Calculated properties

When Rb2WOCl5 [I4mm] (+1.5% uniaxial strain along [001]) is calculated with r2SCAN, the average strain perpendicular to the loading direction is -0.430 %.
When layered hexagonal MgMoN2 (-0.8% uniaxial strain along [11-20]) is calculated with r2SCAN, the average strain perpendicular to the loading direction is 0.159 %.